First-principles data

PBEsol predicts that the (101) surface of Hf3FeRh2 (P4/mmm) (11.9 Å film) has a work function of 3.71 eV.
SOGGA gives a (110) film of TiTa2Ru4Al (about 9 Å thick) a work function of 4.60 eV.
rev-vdW-DF2 predicts that the (100) facet of SrZn$_2$Ge$_2$ (P4/nmm) (film thickness 4.3 Å) has a work function of 3.91 eV.
WC gives a thin film exposing the (001) face of TaPt$_2$ (ca. 10 Å thick, outermost platinum exchanged for palladium) a work function of 4.65 eV.
PBEsol gives the (110) surface of La5PSe4 (I4/mmm) (9.0 Å film) a work function of 2.58 eV.
r²SCAN predicts that the (110) facet of TiMoN (I4$_1$md) (film thickness 5.9 Å) has a work function of 3.49 eV.
r²SCAN gives the (100) facet of WRhNi$_6$ (I4/mmm) (film thickness 7.3 Å) (remark: doubtful) a work function of 4.79 eV.
PBEsol predicts that the (11$\bar{2}$0) facet of Hf$_4$C$_3$ (R$\bar{3}$m) (film thickness 4.9 Å) has a work function of 3.46 eV.
HSEsol predicts that the (110) facet of Fe$_4$Rh$_5$Zn (P4/mmm) (film thickness 6.3 Å) has a work function of 4.66 eV.
EV93 gives a (11-20) film of LiCrSe2 (about 7 Å thick ({110} on the underlying cubic axes), with Na for the outermost Li) a work function of 3.61 eV.
PBEsol gives a (0001) film of NbRu3 (about 9 Å thick, with Pt for the outermost Ru) a work function of 5.28 eV.
r²SCAN predicts that a thin film exposing the (001) face of BaIrAs$_2$ (film thickness ~11 Å, plane indexed on the ordered lattice, Ru replacing the outermost Ir atoms) has a work function of 3.26 eV.
GAM predicts that the (110) facet of NbRh (P2$_1$/m) (film thickness 9.5 Å) has a work function of 4.10 eV.
r²SCAN predicts that the (100) facet of YNiGe$_3$ (Cmmm) (film thickness 8.1 Å) has a work function of 4.30 eV.
r²SCAN gives the (101) surface of VWSn (I4/mmm) (12.5 Å film) a work function of 3.95 eV.
LDA predicts that a Sn$_{\mathrm{Al}}$ center (6-fold site) in a sheet of aluminum sulfide (on 1 of 8 sublattice sites) (remark: doubtful) has a work function of 5.21 eV.